The initial uptake of tricarbonyl(2,3-dimethylbutadiene)ruthenium after the inhibitor bis(dimethylamino)dimethylsilane (100 Pa; a layer with a one-molecule gap in each cell wherever it stays, which leaves SiOCH with none) on bare Ru(0001) vs. methylated amorphous SiO2 standing in for SiOCH, σ(Si-CH3) = 2.8 nm⁻², σ(OH) = 1.4 nm⁻² (precursor gas at 10 Pa) was studied in transition-state theory on optB88-vdW//r²SCAN+rVV10 (no better than guessing on published processes) (remark: r2SCAN+rVV10 missed its lab check on sticking probabilities; first steps on ideal surfaces, not a film's selectivity; one patch of a glass that a learned potential made; the limits are for a further step that takes 1 s or no time; the slab may have a lower form; this approach missed its lab check on selectivity; uptake on Ru(0001) may be too high; uptake on SiOCH may be too low), where its lower limit of log10 of the uptake-rate ratio Ru(0001)/SiOCH at 250 °C equals 9.7, its lower limit of log10 of the uptake-rate ratio Ru(0001)/SiOCH at 350 °C equals 9.2, its upper limit of log10(R_Ru(0001)/R_SiOCH) for uptake at 250 °C equals 11.5 and its upper limit of log10(R_Ru(0001)/R_SiOCH) for uptake at 350 °C equals 11.7.